First-principles data

r²SCAN gives Mg2Cd2S3Te in R3m a hole eff. mass (directional harmonic avg.) of 0.484 m0.
r²SCAN predicts that InAl3As2Sb2 in Cm has a hole eff. mass (directional harmonic avg.) of 0.219 m0, a Hill-averaged shear modulus G_H of 33.06 GPa, a VRH-averaged elastic modulus E of 83.78 GPa, a Voigt-Reuss-Hill Poisson ratio ν_VRH of 0.267, a calculated Vickers hardness (empirical relation) of 4.992 GPa and a longitudinal sound velocity v_l (polycrystalline) of 4.827 km/s.
PBEsol gives LaAlWO6 in P312 (remark: doubtful) a hole eff. mass (directional harmonic avg.) of 1.662 m0.
rVV10 gives a freestanding sheet of Hf2TiSnS8 in C2/m (2-layer slab) a hole eff. mass (directional harmonic avg.) of 0.343 m0.
mTASK gives MgHfO3 in R-3 (remark: doubtful) a hole eff. mass (directional harmonic avg.) of 1.859 m0.
r²SCAN predicts that InAlS2 in P-1 (remark: doubtful) has a hole eff. mass (directional harmonic avg.) of 0.310 m0.
PBEsol gives Cd3Zn3S4Se2 in Cm a hole eff. mass (directional harmonic avg.) of 0.290 m0.
r²SCAN+rVV10 predicts that a freestanding sheet of CoS2O6F2 in P-3 (thickness 1 layer) has a hole eff. mass (directional harmonic avg.) of 5.419 m0 and a largest single-site spin moment (m_max) of 2.687 μ_B.
BLYP gives Cs2AuBr7 in I4/mmm (remark: doubtful) a hole eff. mass (directional harmonic avg.) of 0.982 m0.
r²SCAN gives LuScTaNbO8 in P2 (remark: doubtful) a hole eff. mass (directional harmonic avg.) of 2.416 m0.
TASK predicts that Rb2TeBr4I2 in I4/m has a hole eff. mass (directional harmonic avg.) of 1.258 m0.
rVV10 predicts that a freestanding sheet of WMoSe2Te2 in Cm (thickness 1 layer) has a hole eff. mass (directional harmonic avg.) of 0.564 m0.
r²SCAN gives InAl4As4Sb in Imm2 a hole eff. mass (directional harmonic avg.) of 0.363 m0.
PBEsol predicts that Pb4MgSeS4 in I4/m has a hole eff. mass (directional harmonic avg.) of 0.321 m0 and an E_mix (ref. Pb4MgS5 and Pb4MgSe5, both I4) of 3.901 meV atom⁻¹.
revTPSS gives a freestanding sheet of PoHgSe2 in C2/m (2-layer slab) a hole eff. mass (directional harmonic avg.) of 0.355 m0.
SCAN+rVV10 predicts that Ca2PtO4 in Pbam (remark: doubtful) has a hole eff. mass (directional harmonic avg.) of 1.766 m0.
TASK gives zinc blende BeSe a hole eff. mass (directional harmonic avg.) of 0.383 m0.
r²SCAN predicts that SiCO4 in P1 (remark: doubtful) has a hole eff. mass (directional harmonic avg.) of 4.075 m0.
r²SCAN gives CsKCuBrCl6 in I-4m2 (remark: doubtful) a hole eff. mass (directional harmonic avg.) of 0.585 m0.
r²SCAN gives LaInZnTe3 in P21/m a hole eff. mass (directional harmonic avg.) of 0.470 m0, a Hill-averaged shear modulus G_H of 13.00 GPa, a VRH-averaged elastic modulus E of 31.92 GPa, a Voigt-Reuss-Hill Poisson ratio ν_VRH of 0.228, a longitudinal sound velocity v_l (polycrystalline) of 2.611 km/s and a S-wave velocity of the polycrystalline material of 1.550 km/s.
r²SCAN predicts that Sr2SiGeF2 in Cm has a hole eff. mass (directional harmonic avg.) of 1.021 m0 and an E_mix (ref. SrGeF and SrSiF, both R-3m) of 4.537 meV atom⁻¹.
r²SCAN+D3(BJ) gives a freestanding sheet of HfZrS3Se in C2/m (3-layer slab) a hole eff. mass (directional harmonic avg.) of 0.248 m0.
r²SCAN+rVV10 gives YBiO4 in I41/amd (remark: doubtful) a hole eff. mass (directional harmonic avg.) of 1.189 m0.
PBEsol predicts that Hg3Mg6Se4S2Te3 in Cm has a hole eff. mass (directional harmonic avg.) of 0.147 m0 and an E_mix (ref. HgMg2Se2Te and HgMg2S2Te, both P3m1) of -0.170 meV atom⁻¹.